First-principles data

| formula | functional | remark | binding energy of the free neutral atom to the sheet (positive if bound) [eV] |
|---|---|---|---|
| 2% biaxially compression-strained free-standing 2H-MoS2 monolayer carrying a single Ni adatom | rev-vdW-DF2 | not checked against measurements | 3.35 |
| single Cl atom adsorbed on the S side of free-standing 2H Janus MoSSe monolayer | rev-vdW-DF2 | not checked against measurements | 1.03 |
| adsorbed Ti atom on an isolated WSe2 monolayer (2H polytype) with both in-plane lattice constants expanded by 2% | rev-vdW-DF2 | not checked against measurements | 3.23 |
| interstitial N inside the layer in free-standing monolayer InSe | r2SCAN+rVV10 | not checked against measurements | 2.28 |
| free-standing single layer of 1T-PtS2 with one adsorbed platinum atom | rev-vdW-DF2 | not checked against measurements | 3.55 |
| free-standing single layer of 1T-SnS2 with one adsorbed cobalt atom | rev-vdW-DF2 | the adatom has sunk in, nearly as a split interstitial; not checked against measurements | 4.53 |